Simulation summary

## potassium hexafluoroiridate(V) (KIrF6) (R-3m), (11-20)-oriented surface, slab thickness = 7.6 Å
DFT-LDA results
E_vac − EF: 7.02 eV

## CuGa2Hf2 (P4/mbm)
BEEF-vdW results
remark: doubtful
electronic density of states near the Fermi level (within about 0.2 eV): 0.412 states/eV per atom

## CGaHfTa (P-3m1), In substituting for Ga, 1-in-8 replacement
r2SCAN+SOC results
electronic density of states near the Fermi level (within about 0.4 eV): 0.300 states/eV per atom

## ordered Sn0.25Ge0.75Se0.875Te0.125 (Pm), neutral Ge antisite on the Sn site (site 1 of 2), supercell of 32 atoms
DFT-LDA results
calculated width of the largest electronic gap close to EF: 0.731 eV
calculated ε(lowest unoccupied) − ε(highest occupied): 0.731 eV

## Cd4AsSe2I (I-42m)
PET-OMat-S+D3(BJ) (machine-learned potential) results
remark: without LO-TO splitting
highest-frequency Γ mode without LO–TO splitting: 240 cm-1

## AsO6Sr2Y (R-3), neutral O monovacancy, 30-atom supercell, referenced to the pure elements
HSE06 hybrid DFT results
remark: doubtful: it includes the strain energy of another functional's geometry
E_form: 4.52 eV

## Cu3AsTe4 (I-42m), neutral C interstitial, 32-atom cell
r2SCAN meta-GGA results
max. displacement of host atoms: 1.194 Å

## HfTi2SiO8 (Imm2), (010) surface, 9.7 Å film
HSE06 hybrid DFT results
mean nearest-neighbour distance: 1.835 Å
geometric slab thickness excluding atomic radii: 8.898 Å
shortest interatomic distance d_min: 1.732 Å

## Pt3Se7TeTi (Cm), two-dimensional (2D) nanosheet, 2-layer stack
rVV10 results
cleavage energy: 0.48 J/m2

## (110)-oriented AlCrMn2 surface (P4/mmm), slab thickness = 4.0 Å
DFT (PBEsol) results
remark: doubtful
electronic density of states near the Fermi level (within about 0.2 eV): 0.647 states/eV per atom
spin polarisation near the Fermi level: -12.57 %
largest atomic spin magnetic moment: 2.281 Bohr magnetons

## Al4AuPt3Y2 (P-4m2), Cu substituting for Pt (4-fold site), 1-in-12 replacement
HSE06 hybrid DFT results
electronic density of states near the Fermi level (within about 0.4 eV): 0.474 states/eV per atom

## (010)-oriented ordered Hf0.5Zr0.375Ti0.125 surface (Pmn21), slab thickness = 12.6 Å
DFT (PBEsol) results
remark: doubtful
electronic density of states near the Fermi level (within about 0.2 eV): 0.968 states/eV per atom

## MgZn5Te6 (P3m1), Au substituting for Zn (site 2 of 5), 1 in 15
r2SCAN meta-GGA results
remark: doubtful
net spin magnetization integrated over the cell: 0.334 Bohr magnetons
largest atomic spin magnetic moment: 0.051 Bohr magnetons

## (100)-oriented CeKSe4 surface (P4/nbm), slab thickness = 6.3 Å
r2SCAN meta-GGA results
VBM depth below vacuum: 4.36 eV

## lithium orthoniobate (Li3NbO4) (I4/mmm), (100)-oriented surface, slab thickness = 10.2 Å
HSE06 hybrid DFT results
calculated minimum direct band gap: 3.041 eV

## scandium monotelluride (ScTe) (P63/mmc)
DFT (PBEsol) results
electronic density of states near the Fermi level (within about 0.4 eV): 0.623 states/eV per atom

## WMoGe2Si2 (Amm2)
r2SCAN meta-GGA results
cell length a: 4.617 Å
b: 4.621 Å
lattice constant c: 7.993 Å
density: 9.373 g/cm^3
mean nearest-neighbour distance: 2.621 Å
average distance between W and its 10 nearest neighbours: 2.661 Å

## C3Hf2OZr2 (R-3m), N substituting for O, 1-in-4 replacement
MACE-MPA-0 (machine-learned potential) results
substitution energy E_sub: 1.93 eV

## Ga3K (F222), Hg substituting for Ga (6-fold site), 1-in-18 replacement
DFT-LDA results
remark: doubtful: it includes the strain energy of another functional's geometry
substitution energy E_sub: 0.05 eV

## tantalum ditelluride (TaTe2) (P-6m2), two-dimensional (2D) nanosheet, layer count 1
r2SCAN meta-GGA results
electronic density of states near the Fermi level (within about 0.2 eV): 0.875 states/eV per atom

## ordered In0.5Al0.5As (Amm2)
MS-PBEl results
electronic density of states near the Fermi level (within about 0.4 eV): 0.334 states/eV per atom

## IrRh6Sc (Fm-3m), neutral Sc monovacancy, 32-atom supercell, referenced to the pure elements
HSE06 hybrid DFT results
remark: doubtful: it includes the strain energy of another functional's geometry
E_form: 4.71 eV

## SrRh2P2 (P3221), neutral Rh vacancy (site 1 of 2), 30-atom cell, from the pure elements
HSE06 hybrid DFT results
remark: doubtful: it includes the strain energy of another functional's geometry
E_form: 3.62 eV

## As4Cd2InV (I-4), Mo substituting for vanadium, 1-in-4 replacement
DFT (PBEsol) results
electronic density of states near the Fermi level (within about 0.4 eV): 0.295 states/eV per atom

## AsGa6P5 (P2), neutral As antisite on the P site (site 2 of 3), 24-atom supercell, referenced to the pure elements
DFT (PBEsol) results
remark: doubtful: it relaxed to a cell whose proportions differ from the given one's by over 8%
E_form: 0.25 eV

## CoNi5 (P2/m), (001) surface, 6.0 Å film
DFT (PBEsol) results
electronic density of states near the Fermi level (within about 0.2 eV): 1.516 states/eV per atom
spin polarisation near the Fermi level: -79.93 %
largest atomic spin magnetic moment: 1.773 Bohr magnetons

## Pb3S2Te (C2/c)
r2SCAN meta-GGA results
cell length a: 7.498 Å
b: 13.24 Å
lattice constant c: 7.554 Å
density: 7.657 g/cm^3
mean nearest-neighbour distance: 2.974 Å
conventional-cell β: 109.8 deg

## Ge6SSeTe4 (Pm), neutral Se antisite on the Ge site (next to 1 S), 24-atom supercell, referenced to the pure elements
r2SCAN meta-GGA results
E_form: 0.64 eV

## Sn2V (P6222)
r2SCAN+rVV10 results
formation energy: 0.11 eV atom⁻¹

## Al5Cu3Ir2 (C2/m), neutral Al monovacancy (next to 5 Al, 4 Cu and 2 Ir), supercell of 30 atoms
r2SCAN meta-GGA results
average outward movement of the atoms coordinating the defect site: -0.009 Å
max. displacement of host atoms: 0.111 Å

## Au11PtSr (P-1), Ni substituting for Au (next to 11 Au, 1 Pt and 1 Sr), 1-in-22 replacement
HSE06 hybrid DFT results
electronic density of states near the Fermi level (within about 0.4 eV): 0.278 states/eV per atom

## BaCuLa2 (P-3m1)
DFT (PBEsol) results
remark: doubtful
cell length a: 4.113 Å
lattice constant c: 9.792 Å